Computed values

cubic RuTaSb (space group F-43m, #216), O_Sb defect; r²SCAN with HSE06 band edges (remark: further charges may be stable); (0/1−) charge transition level above the VBM 0.58 eV; (0/1−) charge transition level below the CBM 0.72 eV; (1−/3−) charge transition level above the VBM 1.09 eV; (1−/3−) charge transition level below the CBM 0.20 eV
(110) β-lithium aluminide surface, top layer LiAl, then LiAl; r2SCAN meta-GGA; surface energy σ 0.81 J m⁻²